Simulation summary

Crystal & Symmetry & System & Theory & Remark & Surface energy per unit area [J m-2] \\
\hline
tetragonal Pd4P (110) surface & I4_1/a, no. 88 & d_slab = 3.6 Å & r2SCAN meta-GGA & - & 1.33 \\
Mg2GeO4 & Pbam & (010) surface, 18.0 Å film & rigid-ion Morse (force field) & - & 1.59 \\
rhombohedral KInSbH (11-20) surface & R3m, no. 160 & d_slab = 9.1 Å & r2SCAN meta-GGA & - & 0.40 \\
Ti2CrCo & P4/mmm & (110) surface, 6.3 Å film & r2SCAN meta-GGA & doubtful & 1.99 \\
hexagonal BaTaSe3 (10-10) surface & P6_3/mmc, no. 194 & d_slab = 18.4 Å & GAM & doubtful: it includes the strain energy of another functional's geometry & 0.17 \\
FePt2Ga & I4/mmm & (100) surface, 5.8 Å film & r2SCAN meta-GGA & doubtful: the run may have ended in a false, metastable or unconverged electronic or spin state & 1.81 \\
cubic Ca2Sn & Fm-3m & (311) surface, 11.3 Å film & PET-OMAD-S (machine-learned potential) & - & 0.89 \\
monoclinic RhAsP (001) surface & P2_1/c, no. 14 & d_slab = 11.0 Å & r2SCAN meta-GGA & - & 1.26 \\
rhombohedral Mg5In (10-10) surface & R32, no. 155 & d_slab = 6.3 Å & PET-OMat-S (machine-learned potential) & - & 0.64 \\
La6Sn3O2 & I4/mmm & (101) surface, 9.5 Å film & HSE06 hybrid DFT & doubtful: it includes the strain energy of another functional's geometry & 0.78 \\
La3Co & Pnma & (001) surface, 6.5 Å film & DFT (PBEsol) & - & 0.95 \\
Sc2InS & R3m & (11-20) surface, 8.8 Å film & HSE06 hybrid DFT & doubtful: it includes the strain energy of another functional's geometry & 1.14 \\
Ag3Sn4 & C2/m & (001) surface, 11.1 Å film & HSE06 hybrid DFT & doubtful: it includes the strain energy of another functional's geometry & 0.58 \\
tetragonal FePt4 (100) surface & I4/m, no. 87 & d_slab = 9.2 Å & HSE12s & doubtful: it includes the strain energy of another functional's geometry & 2.11 \\
IrCu3 & R-3m & (11-20) surface, 3.9 Å film & DFT-LDA & doubtful: it includes the strain energy of another functional's geometry & 2.88 \\
orthorhombic CoNiAl3 (010) surface & Imm2, no. 44 & d_slab = 7.3 Å & MACE-MPA-0 (machine-learned potential) & - & 1.66 \\